Simulation summary

According to B3LYP-D4/C-PCM, the first intermediate in the aqueous cleavage of the Si-O bond of SiF-O at a corner of the cage Si4O6, whose other corners bear H (a cluster model of SiO2) by acid hydrolysis with H3O⁺ (3 further explicit waters, etchant at 1 mol/L, associative path; at this point: adduct) has a Si–O distance to the leaving group of 1.671 Å.
At the B3LYP-D4/C-PCM level, the fourth transition state in the aqueous cleavage of the Si-O bond of Si(OH)3-OGe(OH)3 (a cluster model of SiGe's oxide) by water (helped by H3PO4) (3 further explicit waters, etchant at 1 mol/L, associative path; at this point: Si-O breaks) shows a Si–O distance to the leaving group of 2.218 Å and an imag. freq. (abs. value) of 120 cm-1.
At the B3LYP-D4/C-PCM level, the second intermediate in the aqueous cleavage of the Si-O bond of Si(OH)3-OPO(OH)2 (a cluster model of phosphosilicate glass) by HF with H3O⁺ (3 further explicit waters, etchant at 1 mol/L, its parts already together, associative path; at this point: adduct) shows a Si–O distance to the leaving group of 1.775 Å, an interatomic distance between Si and F in the new bond of 1.702 Å and a ∠(new ligand–central atom–leaving group) of 178 degrees.
At the B3LYP-D4/C-PCM level, the first transition state in the aqueous cleavage of the Si-O bond of Si(CH3)(OH)2-OSiH3 (a cluster model of a low-k organosilicate) by OH⁻ with N(CH3)4⁺ (3 further explicit waters, etchant at 1 mol/L, its parts already together, associative path; at this point: Si-O forms) shows a Si–O distance to the leaving group of 1.699 Å, an imag. freq. (abs. value) of 168 cm-1, a silicon–oxygen separation along the forming bond of 2.329 Å and a bond angle between the attacking and departing groups of 174 degrees.
At the B3LYP-D4/C-PCM level, aqueous SiH-O at a corner of the cage Si4O6, whose other corners bear H (reactant, before attack at the bond written as a dash) shows a Si–O distance to the leaving group of 1.660 Å.
According to ωB97X-D3(BJ), an intermediate of the gas-phase reaction Al(CH3CH(CH3)O)(CH3)2 + Si(NH2)4 → Al(CH3)2(NH2) + Si(NH2)3(OCH(CH3)2) (singlet, with both the old and the new bonds; second reactant: a molecular model of an amino group; surface modeled: silicon nitride) has a Si–O distance (bond formed in the reaction) of 1.80 Å and a Mayer bond order (MBO) of the Si–O bond created during the reaction of 0.67.
According to B3LYP-D4/C-PCM, the first transition state in the aqueous cleavage of the Si-O bond of Si(OH)3-OB(OH)2 (a cluster model of borosilicate glass) by water (helped by H3PO4) (3 further explicit waters, etchant at 1 mol/L, associative path; at this point: Si-O forms) has a Si–O distance to the leaving group of 1.676 Å, an imag. freq. (abs. value) of 152 cm-1, a silicon–oxygen separation along the forming bond of 2.279 Å and a bond angle between the attacking and departing groups of 177 degrees.
According to ωB97X-D3(BJ), the transition state of the gas-phase silylation MoO2(acac)2 + Si2H6 → MoO2(SiH3)(acac) + SiH3OC(CH3)(CHC(CH3)(O)) (singlet path; acac: acetylacetonate) has an interatomic distance R(Si-O) of the incipient bond of 2.20 Å and a Mayer bond order between the bond-forming Si and O atoms of 0.39.
At the B3LYP-D4/C-PCM level, the first transition state in the aqueous cleavage of the Si-O bond of Si(CH3)(OH)2-OSiH3 (a cluster model of a low-k organosilicate) by H2PO4⁻ (3 further explicit waters, etchant at 1 mol/L, associative path; at this point: Si-O forms) shows a Si–O distance to the leaving group of 1.699 Å, an imag. freq. (abs. value) of 88 cm-1, a silicon–oxygen separation along the forming bond of 2.215 Å and a bond angle between the attacking and departing groups of 175 degrees.
At the B3LYP-D4/C-PCM level, the first transition state in the aqueous cleavage of the Si-O bond of Si(OH)3-OSi(OH)3 (a cluster model of SiO2) by acid hydrolysis with H3O⁺ (3 further explicit waters, etchant at 1 mol/L, associative path; at this point: Si-O forms and H transfer) shows a Si–O distance to the leaving group of 1.837 Å, an imag. freq. (abs. value) of 89 cm-1, a silicon–oxygen separation along the forming bond of 1.961 Å and a bond angle between the attacking and departing groups of 177 degrees.
According to ωB97X-D3(BJ), the transition state for the gas-phase ligand-exchange reaction Si(OCH3)4 + BH3 → SiH(OCH3)3 + BH2OCH3 (reaction path with spin multiplicity 1) has a breaking Si–O bond length of 2.29 Å, a Mayer bond order of the scissile silicon–oxygen bond of 0.26, a breaking B–H bond length of 1.44 Å, a Mayer bond order of the scissile boron–hydrogen bond of 0.38, an interatomic distance R(Si-H) of the incipient bond of 1.56 Å and a Mayer bond order between the bond-forming Si and H atoms of 0.58.
At the ωB97X-D3(BJ) level, the transition state in the vapor-phase reaction of Si(CH3)3(OCH3) and SiF(OH)(OSiH3)2 (product Si(CH3)3(OSiF(OSiH3)2), byproduct CH3OH) (singlet path; second reactant: a molecular model of a silanol beside a fluoride; surface modeled: silica) shows a breaking Si–O bond length of 1.88 Å, a Mayer bond order of the scissile silicon–oxygen bond of 0.68, a breaking H–O bond length of 1.46 Å, a Mayer bond order of the scissile hydrogen–oxygen bond of 0.18, an interatomic distance R(Si-O) of the incipient bond of 2.07 Å and a Mayer bond order between the bond-forming Si and O atoms of 0.49.
According to B3LYP-D4/C-PCM, the third transition state in the aqueous cleavage of the Si-O bond of Si(OH)2F-OSiH3 (a cluster model of SiO2) by water (helped by acetic acid) (3 further explicit waters, etchant at 1 mol/L, associative path; at this point: H transfer) has a Si–O distance to the leaving group of 1.856 Å and an imag. freq. (abs. value) of 423 cm-1.
At the B3LYP-D4/C-PCM level, the intermediate in the aqueous cleavage of the Si-O bond of Si(NH2)(OH)2-OSiH3 (a cluster model of silicon oxynitride) by water (3 further explicit waters, in pure water, associative path; at this point: adduct) shows a Si–O distance to the leaving group of 1.728 Å.
According to B3LYP-D4/C-PCM, the intermediate in the aqueous cleavage of the Si-O bond of Si(CH3)2F-OSiH3 (a cluster model of a low-k organosilicate) by OH⁻ (3 further explicit waters, etchant at 1 mol/L, associative path; at this point: adduct) has a Si–O distance to the leaving group of 1.847 Å.
At the B3LYP-D4/C-PCM level, aqueous Si(CH3)(OCH3)(CH2OC(O)(C(CH3)(=CH2)))-OCH3 (before any attack on the bond shown by the dash) shows a Si–O distance to the leaving group of 1.656 Å.